Computed values

tetragonal BaAgSeF in P4/nmm, (1 0 0) slab, 6.5 Å thick film; r2SCAN meta-GGA; ionization energy: 3.6 eV
monoclinic ordered In0.75Ga0.25Se in Cm, freestanding sheet, layer count 1; r2SCAN+rVV10 (remark: doubtful: it includes the strain energy of another functional's geometry); heat of formation: -0.6 eV atom⁻¹
cubic Mn2RuSn in F-43m, (1 1 0) slab, 8.6 Å thick film; HSE06 hybrid DFT; calculated energy band gap: 0.0 eV
hexagonal BaAuO2 in P6_3/mmc, F_O defect, substituted fraction x = 1/16; r2SCAN meta-GGA; energy of substitution: -2.5 eV
monoclinic ordered In0.2Ga0.2Al0.6N in Cm, C_N defect (next to 2 Al, 1 Ga and 1 In), substituted fraction x = 1/15; r2SCAN+rVV10; net spin magnetisation per cell: 1 Bohr magnetons; largest local magnetic moment (spin contribution): 0.386 Bohr magnetons
orthorhombic ScFeCo2Sb2 in Pmn2_1; r2SCAN meta-GGA; volume: 17 A^3/atom
Co2PtNi2Al3 in Cmmm, neutral Ni-on-Pt antisite, 32-atom cell; r2SCAN meta-GGA; average DOS within approximately ±0.4 eV of the Fermi level: 0.833 states/eV per atom
orthorhombic Hf3MnN in Cmcm, (1 1 0) slab, 6.2 Å thick film; HISS (remark: doubtful: this k-mesh is coarse for a metal); vacuum work function: 3.3 eV
Zn3SSeTe in Imm2, (100) surface, 8.1 Å film; HSE06@PBE; calculated energy band gap: 2.4 eV
hexagonal ordered Sc2Ga0.5Al0.5N in P-6m2, (11-20) slab, 4.8 Å thick film; DFT-LDA; average DOS within approximately ±0.2 eV of the Fermi level: 0.876 states/eV per atom
hexagonal SrPdSn in P-62m; r2SCAN meta-GGA; volume: 25 A^3/atom
tetragonal SrLa2Sn2 in P4/mbm, (1 0 0) slab, 9.0 Å thick film; AM05; vacuum work function: 2.0 eV
BaIrNiSi2 in I-4m2, Mn substituting for Ir, 1 in 5; r2SCAN meta-GGA; energy of substitution: 1.7 eV
monoclinic ordered Mg0.2Cd0.8Se0.4Te0.6 in Cm, (0 1 0) slab, 8.9 Å thick film; PBEsol+D3(BJ) (remark: doubtful: it includes the strain energy of another functional's geometry); surface energy: 0.5 J/m^2
hexagonal Ag5Se in P-62m, (10-10) slab, 13.1 Å thick film; HISS (remark: doubtful); average DOS within approximately ±0.2 eV of the Fermi level: 0.244 states/eV per atom
tetragonal ordered Sn0.5Ge0.5O2 in I4_1md; r2SCAN meta-GGA; volume: 11 A^3/atom